compound; symmetry; method; volume [Å³/atom]
Cd5HgSeTe5; P1; SevenNet-0 (machine-learned potential); 35.4